{"formula": "Pb₂SnSTe₂", "sg": "P3̄m1, no. 164", "xc": "PET-OMat-S (machine-learned potential)", "K0 [GPa]": 42}